HSE06 with spin–orbit coupling run on Al0.4375Ga0.5625As0.9375Sb0.0625/In0.125Al0.875As on In0.125Al0.875As(001) finished: conduction-band edge of In0.125Al0.875As above that of Al0.4375Ga0.5625As0.9375Sb0.0625 = -0.075 eV, valence-band edge of Al0.4375Ga0.5625As0.9375Sb0.0625 above that of In0.125Al0.875As = 0.352 eV, calculated band gap E_g of Al0.4375Ga0.5625As0.9375Sb0.0625 = 1.668 eV, calculated band gap E_g of In0.125Al0.875As = 1.946 eV
r²SCAN+rVV10 with HSE06 band edges run on rhombohedral BaTiF6(10-10) on top of orthorhombic Sr2Sn(100) finished: valence-band edge of BaTiF6 above that of Sr2Sn = -6.13 eV, conduction-band edge of BaTiF6 above that of Sr2Sn = -0.02 eV
r²SCAN+rVV10 run on Sn(100) on Nb-ended NbB2(0001) (aluminium diboride structure) finished: separation work = 3.43 J m⁻², Young's contact angle = 0 deg, equilibrium interfacial distance d_0 = 2.31 Å
r²SCAN with HSE06 band edges run on crystalline Ag3Nb on amorphous HfO2 with 4.5 O/nm² between them (remark: a learned potential made the glass; doubtful) finished: p-SBH = 3.418 eV